Computed values

Fe₆Co₂PtNi (P4mm), Al_Fe (next to 8 Fe), doped with 8.33% aluminum by DFT (PBEsol) => unit-cell parameter a 2.679 Å, cell parameter along the c axis 16.14 Å, ⟨d⟩ from the doped site to its 8 NNs 2.492 Å, ΔV_atom/V_atom 0.471 %
SrS3 (P-421m), (100) surface, 6.7 Å film by DFT (r2SCAN) => γ_surf 0.35 J m⁻²